Ta5B6 in Cmmm by rev-vdW-DF2 => d_min(B-B) 1.796 Å, nearest B–Ta separation 2.366 Å, d_min(Ta-Ta) 2.908 Å
dissociation step *Al(CH3)Cl2 → *AlCl2 + *CH3 on the (111) facet of Mo by optB88-vdW//rev-vdW-DF2 (remark: this method puts whole depositions too far uphill) => reaction energy with each species adsorbed separately 0.12 eV
pre-reaction complex of the gas-phase oxidative addition Ru(CO)3 + HI → RuHI(CO)3, singlet by ωB97X-D3(BJ) => entropy with respect to the infinitely separated reactants (298 K, 1 bar) -135.8 J/(mol K), sum of Hirshfeld atomic charges Σq over the fragment from reactant 1 -0.23 e
clean Ru(0001), (tert-butylimido)tris(dimethylamido)tantalum adsorbed on a full inhibitor layer of aniline (bound by aniline → C6H6N* + ½ H2; 1.9 per nm²), 1.57 nm² cell by rev-vdW-DF2//r²SCAN+rVV10 (remark: not checked against measurements) => molecular E_ads, negative for exothermic adsorption -0.94 eV